Computed values

Compound  Space group  Theory  Average interband contribution to Im(ε) in the 800–2500 nm range
barium platinum zinc germanide (BaPtZn₂Ge)  I4mm  r²SCAN  25
barium magnesium aluminum germanide (Ba₂MgAl₃Ge₄)  P4̄m2  r²SCAN  13